hydroxylated α-Al$_{2}$O$_{3}$(0001) (15.3 bridging OH/nm²), surface Al atom (bonded to 5 O; 1.4 Å below the adsorbate-free surface's top heavy atom) beside intact adsorbed SnF4, coverage 0.73 per nm²
functional: HSE06 ΔSCF on r2SCAN+rVV10 geometries
remark: its lab check passed, but had no case like this; at best metastable, as a reacted form is lower; a bond of the surface opens
core-level Al 2p3/2 binding-energy shift (relative to the substrate's own line): 0.47 eV